Within DD-r²SCANH, the Ge<sub>N</sub> defect in Zr<sub>2</sub>N<sub>2</sub>Se [No. 194] (1-in-16 replacement) (remark: doubtful) is found to have a theoretical max. energy gap near E<sub>F</sub> of 0.445 eV.

The V<sub>N</sub><sup>0</sup> defect (next to 2 Mo and 4 Ti) in Ti<sub>2</sub>Mo<sub>2</sub>N<sub>3</sub> [No. 139] (relative to the pure elements, supercell of 35 atoms) was studied in r²SCAN+SOC, where its defect formation enthalpy ΔH<sub>f</sub> equals 2.67 eV.

Within SCAN+rVV10, the (1 0 0) face of Rb<sub>2</sub>KTcO<sub>4</sub> [No. 82] (film 6.3 angstroms in thickness) (remark: doubtful: it includes the strain energy of another functional's geometry) is found to have a specific surface energy of 0.34 J/m^2.

Mg6AgAl [I4/mmm] was studied in EAM (force field) (remark: doubtful: it relaxed to a cell whose proportions differ from the given one's by over 8%), where its bulk elastic modulus equals 43 GPa.